bare monoclinic HfO2(001), F atom (bonded to Si, and to Hf of the surface; F-Si 1.71 Å, F-surface Hf 2.20 Å) of intact adsorbed SiF4, coverage 0.95 per nm²
functional: HSE06 ΔSCF on r2SCAN+rVV10 geometries
remark: its lab check passed, but had no case like this; the surface is metastable, as it has a lower form; at best metastable, as a reacted form is lower; a bond of the surface opens
BE(F 1s) relative to E_vac of the surface prior to adsorption (single-line experimental calibration): 693.12 eV

bare iridium (111) substrate, band of the Ru-O stretch of O bonded to Ru (one mode per cell) at the reacting site after the step RuO4 → RuO3* + O*, slab model with a cell area of 1.0 nm²
functional: rev-vdW-DF2
remark: such values missed their lab check in r2SCAN+rVV10; the product may have lower forms
band position (harmonic approximation): 935 1/cm

α-cristobalite SiO2(101) slab bearing 4.9 single silanols (≡Si-OH) per square nanometer of surface, band of the antisymmetric deformation of CH3 bonded to N (4 modes per cell) at the reacting site after the step O-HfCl3* + Me2NNH2 → O-HfCl2(NHNMe2)* + HCl (earlier: HfCl4 binds at O-H and loses Cl as HCl), slab model with a cell area of 1.6 nm²
functional: GGA-PBEsol
remark: not checked against measurements; the product may have lower forms; rough, from few k-points
infrared band strength per cell, summed over the two in-plane axes: 24 km/mol

gaseous Ir(MeCp)(CO), name: carbonyl(methylcyclopentadienyl)iridium
functional: G0W0@ωB97X-D3(BJ)//ωB97X-D3(BJ)
remark: not checked against measurements; a ground state's spin is unsure
negative of the energy of occupied level 19 relative to vacuum, counted from the highest, degenerate levels grouped: 15.0 eV
negative of the energy of occupied level 20 relative to vacuum, counted from the highest, degenerate levels grouped: 15.8 eV
negative of the energy of occupied level 21 relative to vacuum, counted from the highest, degenerate levels grouped: 17.3 eV
negative of the energy of occupied level 22 relative to vacuum, counted from the highest, degenerate levels grouped: 18.2 eV
negative of the energy of occupied level 23 relative to vacuum, counted from the highest, degenerate levels grouped: 18.4 eV
negative of the energy of occupied level 24 relative to vacuum, counted from the highest, degenerate levels grouped: 18.5 eV

a free-standing (001) film of 6 cation layers cut from polar orthorhombic (Pca21) ZrO2, polar axis c, 1×2 cell, with 2 × (OH⁻ added on the positive face and H⁺ added on the negative face), doped with 2 Y for Zr and 1 O vacancy per 53 Å² cell, dopants in the middle layers
functional: PBEsol on r2SCAN+rVV10 geometries
remark: not checked against measurements; the doped film is only metastable; includes a rearrangement of a face; sensitive to the arrangement of H; its sign can depend on which middle layer the dopants took
ΔE_vac(doped) − ΔE_vac(undoped) with ΔE_vac taken as positive minus negative polar face: -1.31 eV

F on O's site in amorphous InGaZnO4, at an O site originally bonded to Zn at 1.91 Å, In at 2.09 Å, In at 2.18 Å, In at 2.27 Å
functional: HSE06
remark: a learned potential made the glass; not checked against measurements; one site in one model
Fermi level, counted upwards from the conduction band minimum, at which the ion takes two electrons and parts into a neutral O vacancy and a distant ion (charge +1): 0.22 eV

missing O atom with F added, near the boundary of amorphous HfO2 on amorphous Al2O3, within non-crystalline HfO2, 0.9 Å from interface no. 1
functional: HISS
remark: one site in one model; not checked against measurements
dissociation energy for release of a free F atom, EF = E_CBM of a-HfO2: 4.88 eV

Ca-doped antipolar orthorhombic Pbca Hf0.5Zr0.5O2 with 6.25% Ca on the cation sites and 3.12% charge-compensating O vacancies on the O sites, Hf15Zr15Ca2O62 SQS supercell, one configuration, matched to the polar phase's (001) plane at +2% biaxial strain, own lowest-energy orientation
functional: r²SCAN
remark: not checked against measurements
short lattice constant of the pseudocubic cell: 4.965 angstrom
second-longest pseudocubic lattice parameter: 5.158 angstrom
longest pseudocubic lattice constant: 5.378 angstrom